hybrid DFT (HSE06) predicts that nickel replacing beryllium in α-BeO has a Ni–O nearest-neighbour bond length for charge +1 of 1.80 Å, an off-centre displacement of the Ni atom at charge +1 of 0.05 Å, a Ni–O nearest-neighbour bond length for charge 0 of 1.87 Å, an off-centre displacement of the Ni atom at charge 0 of 0.11 Å, a Ni–O nearest-neighbour bond length for charge -1 of 1.92 Å and an off-centre displacement of the Ni atom at charge -1 of 0.02 Å.

DD-RSH-CAM gives nickel replacing zirconium in baddeleyite (ZrO2) a Ni–O nearest-neighbour bond length for charge +2 of 1.94 Å, an off-centre displacement of the Ni atom at charge +2 of 0.45 Å, a Ni–O nearest-neighbour bond length for charge +1 of 1.86 Å, an off-centre displacement of the Ni atom at charge +1 of 0.48 Å, a Ni–O nearest-neighbour bond length for charge -2 of 2.00 Å and an off-centre displacement of the Ni atom at charge -2 of 0.24 Å.

hybrid DFT (HSE06) predicts that nickel replacing indium in bixbyite In2O3 (Ia-3, No. 206) (Wyckoff 8a site, 6-fold coordinated by O, mean neighbour distance 2.18 Å) has a Ni–O nearest-neighbour bond length for charge +1 of 1.93 Å, an off-centre displacement of the Ni atom at charge +1 of 0.00 Å, a Ni–O nearest-neighbour bond length for charge 0 of 1.96 Å, an off-centre displacement of the Ni atom at charge 0 of 0.00 Å, a Ni–O nearest-neighbour bond length for charge -1 of 2.13 Å and an off-centre displacement of the Ni atom at charge -1 of 0.00 Å.